Computed values

compound  space group  method  ΔH$_{f}$ [eV/atom]
Hf4Zr3Ti  Pmn21  r²SCAN  0.02
Bi$_{2}$SbTe$_{4}$  Imma  r²SCAN  -0.14
W3Pt  Pm-3n  GGA-PBEsol  0.00
YRhPdIn  F-43m  PET-OMat-S (machine-learned potential)  -0.75